When YNaSSe (space group Cmmm, No. 65) is calculated with evGW0@PBEsol, the calculated band gap is 3.15 eV.
When WMo$_{2}$STe$_{3}$Se$_{2}$ (space group Cm, No. 8) (-1.5% (001) biaxial strain) is calculated with r²SCAN+SOC, the calculated band gap is 1.02 eV.
When Ba$_{5}$Ga (space group P4/mmm, No. 123) is calculated with HSE12s, the calculated band gap is 0.00 eV.
When Ge6SSeTe4 (space group P3m1) (-1% biaxial strain in the (0001) plane) is calculated with DFT-HSE06, the calculated band gap is 0.47 eV.
We ran DFT-HSE06 on TiTaNb$_{6}$ (space group Amm2, No. 38) and found that its calculated band gap is 0.00 eV.
We ran DFT-HSE06 on Pt3Ni2Au (space group P4/mmm) (at 2.5 GPa) and found that its calculated band gap is 0.00 eV.
We ran DFT-r2SCAN on LiBeP (space group R$\bar{3}$m, No. 166) and found that its calculated band gap is 1.39 eV.
We ran HISS+SOC on AgAlCl3Br (space group P1) (on the lattice of AgGaCl3Br) and found that its calculated band gap is 5.58 eV.
We ran DFT-HSE06 on InBiS$_{2}$ (space group R$\bar{3}$m, No. 166) and found that its calculated band gap is 0.21 eV.
When Cu$_{2}$GeS$_{2}$Te (space group Cm, No. 8) is calculated with DFT-PBEsol (remark: doubtful), the calculated band gap is 0.17 eV.
We ran HISS+SOC on Ba$_{2}$SrNSb (space group P4/mmm, No. 123) (keeping the Ba$_{2}$SrNBi lattice) and found that its calculated band gap is 0.62 eV.
We ran DFT-HSE06 on RbVCl$_{3}$ (space group P6$_{3}$/mmc, No. 194) (keeping the CsVCl$_{3}$ lattice) and found that its calculated band gap is 3.25 eV.